monoclinic IrTb3Te2 (No. 12) | r²SCAN (remark: 4f moments left out) | net moment 0.00 μB/atom
Pt14CuGe (P-1) | r²SCAN | net moment 0.00 μB/atom
Pb2TeF2 (I4/mmm) | r2SCAN+rVV10 | net moment 0.00 μB/atom
triclinic TaLiO3 (No. 2) | r²SCAN | net moment 0.00 μB/atom
tetragonal Cu4O5 (No. 115) | PBEsol | net moment 0.00 μB/atom
orthorhombic Sc2Pt8Si3Bi2 (No. 64) | r²SCAN | net moment 0.00 μB/atom
orthorhombic FeMnZr2Si2 (No. 26) | r²SCAN (remark: the magnetic order is undecided) | net moment 0.00 μB/atom
tetragonal Be3Rh4Nb (No. 123) | r²SCAN | net moment 0.00 μB/atom
Ba7BiCu4Ir4O24 (P-4) | r2SCAN+U | net moment 0.00 μB/atom
Mg23CdN16 (P1) | r2SCANh | net moment 0.00 μB/atom
Cr18Si5O33(CH3)5(BO3) (R3) | r2SCAN+U+rVV10 | net moment 0.00 μB/atom
monoclinic Zn5MgO6 (No. 12) | r²SCAN | net moment 0.00 μB/atom
orthorhombic MoTa7Si16 (No. 16) | r²SCAN | net moment 0.00 μB/atom
triclinic As4S30 (No. 1) | r2SCAN+D4 | net moment 0.00 μB/atom
WSi (P4/nmm) | r²SCAN | net moment 0.00 μB/atom
monoclinic Ir2OsMo (No. 10) | r²SCAN | net moment 0.00 μB/atom